DFT results

We ran r²SCAN on Pt<sub>2</sub>SnBi (Pmmn) (remark: metallic, and in good metals electrons carry most of the heat) and found that its bulk over shear modulus is 3.48, its longitudinal sound speed is 3.57 km/s, its transverse sound speed is 1.63 km/s, its mean sound speed is 1.83 km/s, its Debye temperature is 196 K and its minimum lattice thermal conductivity is 0.49 W/(m K).